Computed values

| Formula | Space group | System | Functional | Result |
|---|---|---|---|---|
| GeSb2Se4 | - | 2D form | MACE-MPA-0 (machine-learned potential) | lowest q = 0 optical phonon frequency ν_opt (minus sign if imaginary) 32.34 1/cm |
| InGaAl2Sb4 | Pm | - | PET-OMAD-S (machine-learned potential) | lowest q = 0 optical phonon frequency ν_opt (minus sign if imaginary) 37.57 1/cm |
| ordered Sn0.5Ge0.5Se0.5Te0.5 | R3m | +3% uniaxial strain along [0001] | DFT (r2SCAN) | lowest q = 0 optical phonon frequency ν_opt (minus sign if imaginary) 49.38 1/cm |
| ordered W0.5Mo0.5Se2 | - | 2D form, +0.75% uniaxial strain in its plane, at right angles to a shortest lattice vector | DFT-PBEsol | lowest q = 0 optical phonon frequency ν_opt (minus sign if imaginary) 101.3 1/cm |
| NiAs-type MgTe | P63/mmc | +1% biaxial strain in the (10-10) plane | DFT-PBEsol | lowest q = 0 optical phonon frequency ν_opt (minus sign if imaginary) 91.08 1/cm; average electronic part of the relative permittivity 9.055; orientationally averaged refractive index in the long-wavelength limit 3.009 |
| GaBAl2N4 | P3m1 | - | SevenNet-0 (machine-learned potential) | lowest q = 0 optical phonon frequency ν_opt (minus sign if imaginary) 68.04 1/cm |
| cesium tin(IV) iodide | Fm-3m | - | DFT-PBEsol | lowest q = 0 optical phonon frequency ν_opt (minus sign if imaginary) 10.16 1/cm |
| Ag3Cu9Sn4 | Pm | - | SevenNet-l3i5 (machine-learned potential) | lowest q = 0 optical phonon frequency ν_opt (minus sign if imaginary) 38.82 1/cm |
| β-copper gallium oxide | - | -1% biaxial strain in the (100) plane | PET-OMat-S (machine-learned potential) | lowest q = 0 optical phonon frequency ν_opt (minus sign if imaginary) 59.23 1/cm |
| AsSbSeTe2 | - | 2D form | PET-OMat-S (machine-learned potential) | lowest q = 0 optical phonon frequency ν_opt (minus sign if imaginary) 43.10 1/cm |
| RbBiF4 | R-3m | - | DFT (LDA) | lowest q = 0 optical phonon frequency ν_opt (minus sign if imaginary) 52.99 1/cm |
| SnPtSe2S2 | - | 2D form, +1.5% biaxial strain in its plane | MACE-MPA-0+D3(BJ) (machine-learned potential) | lowest q = 0 optical phonon frequency ν_opt (minus sign if imaginary) 82.65 1/cm |
| cubic zirconia | Fm-3m | at 4 GPa | DFT-PBE | lowest q = 0 optical phonon frequency ν_opt (minus sign if imaginary) 235.3 1/cm |
| Bi2Te2S | R-3m | +2.4% biaxial strain in the (0001) plane | PBE+D3(BJ) | lowest q = 0 optical phonon frequency ν_opt (minus sign if imaginary) 38.96 1/cm |
| YGa2Al3N6 | Cm | - | PET-OMat-S (machine-learned potential) | lowest q = 0 optical phonon frequency ν_opt (minus sign if imaginary) 100.8 1/cm |
| ordered Hg0.5Zn0.5Se | P3m1 | - | PBE+D3(BJ) | lowest q = 0 optical phonon frequency ν_opt (minus sign if imaginary) 24.66 1/cm |